First-principles data

Q: What does harmonic transition-state theory on r2SCAN+rVV10//rev-vdW-DF2 give for the reaction Mo(C6H6)2* → Mo(C6H6)* + C6H6* on Mo(110) precovered with 4.6 O per nm² (1.75 nm² cell) (remark: the same calculation in rev-vdW-DF2 missed its lab check on clean surfaces' barriers; the path may rise further; any barrier to entering the layer is left out; only an estimate, as no saddle converged; may be too fast, as any rise to the separated fragments isn't counted)?
A: The log10 of the unblocked reaction probability per gas-surface encounter at 300 °C (no blocking by the layer) is 0.0.

Task: estimate the harmonic transition-state theory on r2SCAN+rVV10//rev-vdW-DF2 result for the decomposition of CH3CH2I* into C2H5* and I* over Ru(0001) with MeCp preadsorbed at 1.9 × 10¹⁴ cm⁻² (simulation cell of 1.59 nm² in the surface plane) (remark: the same calculation in rev-vdW-DF2 missed its lab check on clean surfaces' barriers; any barrier to entering the layer is left out; further bonds break past the saddle).
Answer: log10 of the unblocked reaction probability per gas-surface encounter at 300 °C (no blocking by the layer) 0.0